At the r2SCAN+rVV10 level, one H2 molecule in densified non-crystalline SiO2 (at one cell's bottleneck, in a ring of 8 Si and 8 O atoms, centred 1.92 Å from the nearest atom of the undisturbed glass, closest contact H to O 2.18 Å, at the transition state) (remark: the glass is a bond-switching model) shows a molecular Bader charge of 0.00 e, a separation of the bonded atoms in the molecule of 0.737 Å, a largest atomic displacement u_max (glass atoms only) of 1.01 Å, a strain energy of the glass network of 0.24 eV and a ΔE_strain remaining in the host after gas removal of 0.08 eV.